Crystal & Symmetry & System & Method & Calculated VBM–CBM gap [eV] & experiment \\
\hline
silicon carbide & No. 65 & sheared by +6.75% between the [010] and [100] axes & r2SCAN+D3(BJ) & 0.00 & unstrained SiC (4H, P63mc): band gap 3.27 eV \\
CaMgAu$_2$In$_2$ & No. 164 & using the SrMgAu$_2$In$_2$ cell parameters & DFT-HSE06 & 0.00 & - \\